Simulation summary

1. HfZr₂TaO₈ (I4̄2m, #121): PBEsol (remark: doubtful: the cell and its end members may not have kept one structure) mixing energy relative to HfZr₃O₈ and HfTa₃O₈ in the I4̄2m structure 7.596 meV per atom
2. ordered Hf₀.₅Zr₀.₅TaO₄ (I4̄, #82): PBE (remark: doubtful: it includes the strain energy of another functional's geometry) mixing energy relative to HfZr₃O₈ and HfTa₃O₈ in the I4̄2m structure -6.172 meV per atom